Calculated properties

* barium yttrium molybdenum oxide (Ba2YMoO6) (C2/m): r2SCAN+U magnetic moment 0.0 μB/atom
* TiWO4 (P2/m): r2SCAN+U magnetic moment 0.0 μB/atom
* magnesium ruthenium molybdenum oxide (Mg23RuMo8O48) (R3): HSE06 magnetic moment 0.0 μB/atom
* rock-salt LaAs (Fm-3m): r2SCAN+rVV10 magnetic moment 0.0 μB/atom
* LuZnBePO4F4 (I-4m2): r²SCAN magnetic moment 0.0 μB/atom
* La4Si2PO8Cl (P21): r2SCAN+rVV10 magnetic moment 0.0 μB/atom
* copper rhodium oxide (CuRh2O4) (I41/amd): r²SCAN magnetic moment 0.1 μB/atom
* AlBeCaPN4 (P31): r²SCAN magnetic moment 0.0 μB/atom
* NbLiNa2Si4O12 (P21): r²SCAN magnetic moment 0.0 μB/atom
* intermetallic HfPt6Sn (R-3m): r²SCAN magnetic moment 0.0 μB/atom
* Mo11Nb3P7S14 (P321): r2SCAN+rVV10 magnetic moment 0.0 μB/atom
* Rh4Ge3Sb6Se3 (R-3): r2SCAN+rVV10 magnetic moment 0.0 μB/atom